{"formula": "β-phase Si₃N₄(0001) with surface group densities of 6.0 nm⁻² (NH₂) and 6.0 nm⁻² (NH)", "case": "reaction Hf-N-H* + SiH2Cl2 → Hf-N-SiH2Cl* + HCl (next cycle's ligand exchange; following N-H* + HfCl4 → N-HfCl3* + HCl and then N-HfCl3* + NH3 → N-HfCl2(NH2)* + HCl and then N-HfCl2(NH2)* + NH3 → N-HfCl(NH2)2* + HCl and then N-HfCl(NH2)2* + NH3 → N-Hf(NH2)3* + HCl; the grafted Hf is bonded to one N and two NH2 of the surface), 1.50 nm² cell", "xc": "r2SCAN+rVV10", "remark": "other bonds change too; the saddle covers only part of the step", "TS distance between the Si and N atoms that become bonded [Å]": 1.71, "transition-state interatomic distance of the N–H bond broken in the reaction [Å]": 1.71, "transition-state interatomic distance of the Si–Cl bond broken in the reaction [Å]": 2.94, "lower bound on the magnitude of the imaginary frequency at the transition state [cm⁻¹]": 48}